Computed values

r2SCAN+D3(BJ) run on PtHfSe4 [C2/m, no. 12], -0.5% (100) biaxial strain finished: lattice constant a = 13.51 Å, lattice constant b = 3.701 Å, lattice constant c = 6.170 Å, density = 8.110 g/cm³, mean distance to the nearest neighbour = 2.562 Å, shortest distance from Se to its first shell of neighbours = 2.537 Å
DFT (r2SCAN) run on ThAl2 [P6/mmm], +1.2% uniaxial strain along [0001] finished: lattice constant a = 4.390 Å, lattice constant c = 4.241 Å, density = 6.710 g/cm³, mean distance to the nearest neighbour = 2.791 Å, shortest distance from Al to its first shell of neighbours = 2.535 Å, longest distance from Al to its first shell of neighbours = 2.535 Å; vs lab value: unstrained ThAl2 (C32, P6/mmm): a = 4.412, c = 4.173 Å; unstrained ThAl2 (P6/mmm): density = 6.822 g/cm³ (X-ray density)
DFT (r2SCAN) run on GaAl2N3 [C222], +3% biaxial strain in the (100) plane finished: lattice constant a = 4.264 Å, lattice constant b = 13.64 Å, lattice constant c = 4.545 Å, density = 4.164 g/cm³, mean distance to the nearest neighbour = 1.917 Å, shortest distance from N to its first shell of neighbours = 1.905 Å
DFT (PBE) run on Zn2MgO3 [P3m1, no. 156] finished: lattice constant a = 3.268 Å, lattice constant c = 7.965 Å, density = 4.578 g/cm³, mean distance to the nearest neighbour = 1.993 Å
DFT (PBE) run on Nb4TaCN4 [P3m1, no. 156] finished: lattice constant a = 2.977 Å, lattice constant c = 14.40 Å, density = 9.328 g/cm³, mean distance to the nearest neighbour = 2.227 Å, shortest distance from Ta to its first shell of neighbours = 2.215 Å, longest distance from Ta to its first shell of neighbours = 2.242 Å
PBE+U run on MoMgEu2O6 [Fm-3m, no. 225] finished: lattice constant a = 7.967 Å
DFT (PBEsol) run on hcp titanium finished: lattice constant a = 2.901 Å, lattice constant c = 4.589 Å, density = 4.755 g/cm³, mean distance to the nearest neighbour = 2.840 Å, shortest distance from Ti to another atom = 2.840 Å; vs lab value: a = 2.95, c = 4.68 Å (hcp, 298 K), density = 4540 kg/m³ (at STP)
rev-vdW-DF2 run on PdBrCl [Cc], -2% uniaxial strain along [100] finished: lattice constant a = 12.12 Å, lattice constant b = 3.876 Å, lattice constant c = 6.488 Å, density = 4.937 g/cm³, mean distance to the nearest neighbour = 2.371 Å, shortest distance from Pd to its first shell of neighbours = 2.338 Å
DFT (PBEsol) run on AlSi2O6 [C222], -3% biaxial strain in the (001) plane finished: lattice constant a = 4.944 Å, lattice constant b = 8.918 Å, lattice constant c = 6.033 Å, density = 2.237 g/cm³, mean distance to the nearest neighbour = 1.622 Å, shortest distance from O to its first shell of neighbours = 1.605 Å
DFT (PBEsol) run on ZnMnO2 [P3m1, no. 156], -1.5% (0001) biaxial strain finished: lattice constant a = 3.240 Å, lattice constant c = 5.418 Å, density = 5.134 g/cm³, mean distance to the nearest neighbour = 1.982 Å, shortest distance from Mn to its first shell of neighbours = 2.012 Å, longest distance from Mn to its first shell of neighbours = 2.025 Å
DFT (PBEsol) run on ZnCo [P-6m2, no. 187], +2.25% (0001) biaxial strain finished: lattice constant a = 2.615 Å, density = 8.621 g/cm³, mean distance to the nearest neighbour = 2.523 Å, longest distance from Co to its first shell of neighbours = 2.615 Å
PBE+U run on CrPd2LiO4 [Pmmn, no. 59] finished: lattice constant a = 6.630 Å, lattice constant b = 7.223 Å, lattice constant c = 4.262 Å
DFT (r2SCAN) run on BST 50/50 (BaSrTi2O6) [I4mm, no. 107], +2.4% (001) biaxial strain finished: lattice constant a = 5.722 Å, lattice constant c = 7.808 Å, density = 5.413 g/cm³, mean distance to the nearest neighbour = 2.137 Å, shortest distance from O to its first shell of neighbours = 1.920 Å, longest distance from O to its first shell of neighbours = 2.023 Å
DFT (PBEsol) run on GeSiO4 [C2, no. 5], -2% (001) biaxial strain finished: lattice constant a = 4.881 Å, lattice constant b = 8.711 Å, lattice constant c = 8.501 Å, density = 3.028 g/cm³, mean distance to the nearest neighbour = 1.649 Å, shortest distance from Si to its first shell of neighbours = 1.610 Å
DFT (PBEsol) run on Zr2SiGeO8 [I-4, no. 82] finished: lattice constant a = 4.805 Å, lattice constant c = 10.50 Å, density = 5.631 g/cm³, mean distance to the nearest neighbour = 1.790 Å
DFT (PBEsol) run on NbHfN2 [Imma, no. 74], at 10 GPa finished: lattice constant a = 6.212 Å, lattice constant b = 8.779 Å, lattice constant c = 6.209 Å, density = 11.75 g/cm³, mean distance to the nearest neighbour = 2.188 Å, shortest distance from Nb to its first shell of neighbours = 2.195 Å
DFT (PBE) run on Ga2MnRu [P4/mmm, no. 123], at 6 GPa finished: lattice constant a = 2.997 Å, lattice constant c = 5.936 Å, density = 9.203 g/cm³, mean distance to the nearest neighbour = 2.577 Å, mean distance from the Mn site to its 8 nearest neighbours = 2.607 Å
DFT (PBE) run on ScInGa2O6 [R3] finished: lattice constant a = 5.280 Å, lattice constant c = 14.01 Å, density = 5.820 g/cm³, mean distance to the nearest neighbour = 1.990 Å, shortest distance from Ga to its first shell of neighbours = 1.959 Å, longest distance from Ga to its first shell of neighbours = 2.155 Å
DFT (PBE) run on Nb2CN [C2/m, no. 12], -3% (001) biaxial strain finished: lattice constant a = 9.669 Å, lattice constant b = 4.302 Å, lattice constant c = 6.477 Å, density = 8.268 g/cm³, mean distance to the nearest neighbour = 2.152 Å, shortest distance from N to its first shell of neighbours = 2.151 Å
DFT (PBEsol) run on ZnNiLa2Sb4 [P-4m2, no. 115] finished: lattice constant a = 4.314 Å, lattice constant c = 10.34 Å, density = 7.674 g/cm³, mean distance to the nearest neighbour = 2.897 Å, shortest distance from Sb to its first shell of neighbours = 2.657 Å, longest distance from Sb to its first shell of neighbours = 3.360 Å
DFT (PBEsol) run on HgCdSSe [R3m, no. 160] finished: lattice constant a = 4.237 Å, lattice constant c = 20.72 Å, density = 6.556 g/cm³, mean distance to the nearest neighbour = 2.561 Å, shortest distance from Se to its first shell of neighbours = 2.618 Å, longest distance from Se to its first shell of neighbours = 2.659 Å
DFT (PBEsol) run on Cr2SeTe [Pmn21] finished: lattice constant a = 3.881 Å, lattice constant b = 6.048 Å, lattice constant c = 6.581 Å, density = 6.676 g/cm³, mean distance to the nearest neighbour = 2.631 Å, shortest distance from Se to its first shell of neighbours = 2.591 Å
DFT (PBE) run on ScGe2NbO6 [Amm2], -3% biaxial strain in the (001) plane finished: lattice constant a = 7.688 Å, lattice constant b = 5.706 Å, lattice constant c = 6.244 Å, density = 4.597 g/cm³, mean distance to the nearest neighbour = 1.926 Å, shortest distance from Nb to its first shell of neighbours = 1.822 Å
DFT (PBE) run on rock salt silver monochloride [Fm-3m, no. 225], -2% (111) biaxial strain finished: lattice constant a = 5.588 Å, density = 5.464 g/cm³, mean distance to the nearest neighbour = 2.794 Å, shortest distance from Ag to its first shell of neighbours = 2.794 Å, longest distance from Ag to its first shell of neighbours = 2.794 Å, strain normal to the (111) plane = 2.985 %; vs lab value: unstrained AgCl (Fm-3m): a = 5.54 Å; unstrained AgCl (cerargyrite, Fm-3m): density = 5.55 g/cm³ (298 K)
DFT (PBEsol) run on Ti3VSi3Ge [Pm], +2% biaxial strain in the (010) plane finished: lattice constant a = 4.375 Å, lattice constant b = 3.463 Å, lattice constant c = 7.632 Å, density = 5.054 g/cm³, mean distance to the nearest neighbour = 2.552 Å, shortest distance from V to its first shell of neighbours = 2.476 Å
DFT (PBEsol) run on Sn3Fe13 [Pm-3m, no. 221], at 2.5 GPa finished: lattice constant a = 5.825 Å, density = 9.091 g/cm³, mean distance to the nearest neighbour = 2.455 Å, shortest distance from Sn to its first shell of neighbours = 2.571 Å, longest distance from Sn to its first shell of neighbours = 2.571 Å, change in volume = -1.452 %
rev-vdW-DF2 run on GST-124 (GeSb2Te4) [R3m, no. 160] finished: lattice constant a = 4.287 Å, lattice constant c = 41.14 Å, density = 6.289 g/cm³, mean distance to the nearest neighbour = 2.994 Å; vs lab value: GeSb2Te4 (stable, layered, R-3m): density = 6.467 g/cm³ (calculated from lattice parameters)
DFT (r2SCAN) run on V2Ti3N5 [Immm, no. 71], -1% [100] uniaxial strain finished: lattice constant a = 2.928 Å, lattice constant b = 4.195 Å, lattice constant c = 14.88 Å, density = 5.735 g/cm³, mean distance to the nearest neighbour = 2.077 Å, shortest distance from V to its first shell of neighbours = 2.076 Å
PBE+D3(BJ) run on Pt4S3Se3Te2 [Pm] finished: lattice constant a = 4.866 Å, lattice constant b = 3.768 Å, lattice constant c = 13.06 Å, density = 9.489 g/cm³, mean distance to the nearest neighbour = 2.490 Å, β of the conventional cell = 90.42 °
DFT (PBE) run on Sn2GeSi [P3m1, no. 156], +3% [0001] uniaxial strain finished: lattice constant a = 4.251 Å, lattice constant c = 7.460 Å, density = 4.810 g/cm³, mean distance to the nearest neighbour = 2.631 Å, shortest distance from Ge to its first shell of neighbours = 2.562 Å, longest distance from Ge to its first shell of neighbours = 2.738 Å
DFT (r2SCAN) run on Sn8AuSb [C222, no. 21] finished: lattice constant a = 6.518 Å, lattice constant b = 12.53 Å, lattice constant c = 6.748 Å, density = 7.643 g/cm³, mean distance to the nearest neighbour = 2.934 Å, shortest distance from Au to its first shell of neighbours = 2.889 Å
DFT (LDA) run on titanium orthosilicate (TiSiO4) [P-6m2, no. 187], +3% [1-100] uniaxial strain finished: lattice constant a = 5.657 Å, lattice constant c = 8.933 Å, density = 1.921 g/cm³, mean distance to the nearest neighbour = 1.655 Å, shortest distance from Ti to its first shell of neighbours = 1.784 Å, longest distance from Ti to its first shell of neighbours = 1.802 Å